Simulation summary

With r2SCAN, we obtain for NiBe3 (Pmma) a theoretical density of 4.27 g/cm³, an energy above the lowest-energy combination of other phases of 9 meV/atom, a cohesive energy of 4.30 eV atom⁻¹ and a DOS(EF) of 0.21 per eV per atom.
Calculations on BaLaPd₂B₂N₂ (P4/nmm) with r2SCAN yield a theoretical density of 7.22 g/cm³, an energy above the lowest-energy combination of other phases of 99 meV/atom, a cohesive energy of 5.50 eV atom⁻¹ and a DOS(EF) of 0.33 per eV per atom.
With r2SCAN, we obtain for Fe₃Al₄ (C2/m) a theoretical density of 4.85 g/cm³, an energy above the lowest-energy combination of other phases of -3 meV/atom, a cohesive energy of 4.30 eV atom⁻¹ and a DOS(EF) of 0.28 per eV per atom.
With r2SCAN, we obtain for Cs₁₀AgBiCu₄Nb₄Te₂₀ (C2) a theoretical density of 4.87 g/cm³, an energy above the lowest-energy combination of other phases of 37 meV/atom and a cohesive energy of 3.25 eV atom⁻¹.